Computed values

Calculations on Ge₂N₂O (space group Imm2) (+1.5% [010] uniaxial strain) with GGA-PBE yield a hole effective mass (harmonic mean over directions) of 1.357 m_e, an elastic strain energy of 1.412 meV atom⁻¹ and a uniaxial stress (tension positive) of 2.189 GPa.
With GGA-PBEsol, we obtain for BaSrTi2O6 (space group Cm) (+4.5% shear strain between [100] and [010]) (remark: doubtful) a hole effective mass (harmonic mean over directions) of 1.199 m_e.
With GGA-PBEsol, we obtain for a two-dimensional structure of SnGeTe₂ a hole effective mass (harmonic mean over directions) of 0.088 m_e.
Calculations on θ-Al₂O₃ ((001) in-plane biaxial strain of -1.5%) with r²SCAN yield a hole effective mass (harmonic mean over directions) of 4.028 m_e, an elastic strain energy of 5.826 meV atom⁻¹ and an average in-plane stress (tensile positive) of -6.535 GPa.